According to RPBE ΔSCF on r2SCAN+rVV10 geometries, a surface Co atom (bonded to 9 Co, and to C of the adsorbate; level with the adsorbate-free surface's top heavy atom; one of 3 alike) beside the adsorbed product of the step SiMe3* → SiMe2* + Me* (earlier: SiMe3(NMe2) dissociates at its bond to NMe2) on clean Co(0001) surface (coverage 1.19 per nm²) (remark: its lab check passed, but had no case like this; its calibration, in a metal, may not carry over; the product may have lower forms; about the mean of a spin-split line) has a Co 2p3/2 core-electron binding energy (CEBE) from E_F on a scale anchored to one measured line of 778.15 eV.